Simulation summary

amorphous multicomponent oxide with In, Ga and Zn cations in a mole ratio of 2:1:1, 13 non-hydroxyl O atoms (those within 4 Å of the defect) at interstitial H (charge +1; as a hydroxyl; nearest metals Zn at 2.5 Å, In at 2.5 Å, Ga at 2.7 Å, In at 2.7 Å and In at 2.9 Å); r2SCAN (remark: not checked against measurements; a learned potential made the glass; includes a lasting rearrangement of the glass; without the cell's charged background, about 0.2 eV higher per unit of positive charge); initial-state contribution to the mean oxygen 1s binding-energy shift from the same atoms in the absence of the defect: 0.07 eV
monoclinic gallia, S_{O}-S_{O} complex, charge +1, spin 1/2, on the O site with 3 Ga at a mean 1.91 Å and the O site with 3 Ga at a mean 1.91 Å, about Ci symmetry, nucleus: S with 3 Ga at 2.22 to 2.36 Å and 1 S at 2.44 Å, part of the defect and with the most spin, mean of 2 alike; HSE06 (remark: this charge is never the stable one); e²Qq/h of ³³S: -20.0 MHz; EFG asymmetry parameter η: 0.60; Voronoi atomic spin population ρ: 0.369 electrons; local s-channel spin population (PAW-sphere projection): 0.027 electrons; local p-channel spin population (PAW-sphere projection): 0.233 electrons; d contribution to the site's PAW-sphere spin magnetisation: 0.008 electrons